- cubic copper (space group Fm-3m, no. 225), cleavage along a (100) plane doped with Cr at Cu sites, chromium sheet concentration 3.92/nm², equivalent to 1 in every 4 primitive planar cells, neutral supercell, split at an interlayer distance of 1.79 Å: RPBE on rescaled r2SCAN geometries (remark: the same calculation in r2SCAN missed its lab check) change in the relaxed work of separation per Cr atom (its segregation energy from the crystal to the new surface, negative if it embrittles) 0.10 eV, relative change in the relaxed work of separation (from the pure crystal's) 2.4 %